Simulation summary

We ran r²SCAN on AlB2-type CaGa2 (space group P6/mmm) and found that its states at the Fermi level is 0.45 per eV per atom.

When Ba2MgAu3As4 (space group P-4m2) is calculated with r²SCAN, the states at the Fermi level is 0.19 per eV per atom.

We ran r²SCAN on LaCo6Ge6 (space group P6/mmm) and found that its states at the Fermi level is 0.23 per eV per atom.

When K2Pd2US4 (space group C2/m) is calculated with r²SCAN, the states at the Fermi level is 0.19 per eV per atom.

When Ce6Pd12In5 (space group P6_3/mcm) is calculated with r²SCAN, the states at the Fermi level is 0.78 per eV per atom.

When Y2WMnSi2C (space group Cm) is calculated with r²SCAN, the states at the Fermi level is 0.43 per eV per atom.

When MgZn2Ga3 (space group Cmmm) is calculated with r²SCAN, the states at the Fermi level is 0.30 per eV per atom.

When MoCrP2 (space group Imm2) is calculated with r²SCAN, the states at the Fermi level is 0.39 per eV per atom.

When Ag4AuGa4 (space group I4/mmm) is calculated with r²SCAN, the states at the Fermi level is 0.31 per eV per atom.

We ran r²SCAN on Pt2Zn3Sn2 (space group P63/mmc) and found that its states at the Fermi level is 0.25 per eV per atom.

We ran r²SCAN on MnGa (space group R-3m) and found that its states at the Fermi level is 0.54 per eV per atom.

When Ho2ReC2 (space group Pnma) is calculated with r²SCAN, the states at the Fermi level is 0.37 per eV per atom.

We ran r²SCAN on YRh5InAs2 (space group P4/mmm) and found that its states at the Fermi level is 0.54 per eV per atom.

We ran r²SCAN on Sc2Ru3Sn (space group P-3m1) and found that its states at the Fermi level is 0.67 per eV per atom.

When Ca5Pb3 (space group P6_3/mcm) is calculated with r²SCAN, the states at the Fermi level is 0.73 per eV per atom.

When Ba3PtO6 (space group C2/m) is calculated with r²SCAN, the states at the Fermi level is 0.43 per eV per atom.